Simulation summary

crystal & space group & case & theory & remark & result \\
\hline
Sc$_{2}$InAlN$_{4}$ (scandium indium aluminum nitride) & #12 & ε_[100] = -2.4%, uniaxial & PET-MAD-S 1.6 (machine-learned potential) & without LO-TO splitting & highest optical phonon frequency at Γ 695 cm⁻¹ \\
GePd$_{4}$Si & #99 & - & hybrid DFT (HSE06) & - & E$_{form}$ -0.73 eV per atom \\
Ag$_{2}$AsLiSe$_{4}$ & #82 & - & hybrid DFT (HSE06) & - & computed E$_{g}$^dir 1.433 eV; harmonic mean of the directional hole effective masses 0.483 m₀ \\
intermetallic La$_{2}$AlSn & #38 & - & DFT (r2SCAN) & - & E$_{form}$ -0.71 eV per atom \\